Crystal	Space group	System	Method	Remark	net magnetization [μB per atom]
tetragonal EuHBr (100) surface	P4/nmm	4.1 Å film	HISS	-	2.33
cubic WMn₂Ga (110) surface	Fm3̄m	8.3 Å film	GGA-PBEsol	-	0.52
orthorhombic Fe₄CoNi₃Pt₄	Imm2	-	GAM	-	1.51
Mn₃N₂	-	(101)-cut slab, about 11 Å thick, with Fe for the outermost Mn	GGA-PBEsol	doubtful	0.71
Ta2VO6	P-31m	-	PBEsol+SOC	-	0.33
MnSi₂	-	(001)-cut slab, about 15 Å thick	HSE	-	0.58
tetragonal FeRhPd	P4/nmm	-	BLYP	-	1.07
Cs2NpBr6	Fm-3m	-	HSE	-	0.33
CuMoO₄-III (001) surface	-	5.8 Å film	r²SCAN	not the ground state; doubtful: two programs disagree under PBEsol	0.17
orthorhombic ZnVO₃ (010) surface	Cmcm	10.2 Å film	HSEsol	-	0.20
tetragonal Co₂PtRh₁₂	I4/m	-	GGA-PBEsol	-	0.29
cubic VAu₃	Pm3̄m	-	DFT-LDA	-	0.83
Co2Ge	Pnma	-	GGA-PBEsol	-	0.25
monoclinic Cu₂Ru₃O₈ (100) surface	C2/m	9.4 Å film	r2SCAN+rVV10	-	0.15
ZrFe4SiGe	Cmmm	-	HSE	-	1.59
cubic CoMn	Pm3̄m	-	r²SCAN	-	2.03
Ti3IrCo2	P-3m1	(10-10) surface, 7.3 Å film	BEEF-vdW	-	0.03
monoclinic MnFe₂PtCo₂	P2/m	-	r2SCAN-L	-	2.29
FeCo₆Ni₂	-	(001)-cut slab, about 10 Å thick (on the ordered crystal's own axes), with Pt for the outermost Co	DFT-LDA	-	1.20
TiCo2Si	-	(110) film, about 8 Å thick	r²SCAN	doubtful	0.28
Fe2Pd6Ag	C2/m	(100) surface, 8.1 Å film	HSE12s	-	0.94
tetragonal HfCo₂Ga₅ (100) surface	I4/mmm	9.8 Å film	GGA-PBEsol	-	0.04
tetragonal Ni₃RhAg₂Cu₆	I4mm	-	r²SCAN	-	0.16
CoAlGe	P4/nmm	(100) surface, 9.7 Å film	SOGGA	-	0.00
monoclinic MnFe₂Pt₈ (100) surface	C2/m	13.3 Å film	GGA-PBEsol	-	1.08
Sr3Co2O4Cl2	-	(101) film, about 8 Å thick, with Fe for the outermost Co	GAM	-	0.55
Heusler Ni₂MnSn (110) surface	Fm3̄m	8.4 Å film	GGA-PBEsol	-	1.06
TaFeGe	P-62m	(10-10) surface, 10.7 Å film	r²SCAN	-	0.75
tetragonal Fe₅Co₃Pd₂	P4/mmm	-	r²SCAN	-	2.16
tetragonal PtPd₃Ni₄ (100) surface	I4/mmm	9.4 Å film	AM05	-	0.56
tetragonal MnPd₂Ga	I4/mmm	-	vdW-DF2	-	1.00
MnFe2Al3	-	(101) film, about 8 Å thick ({310} on the underlying cubic axes), with Ga for the outermost Al	GGA-PBEsol	doubtful	0.74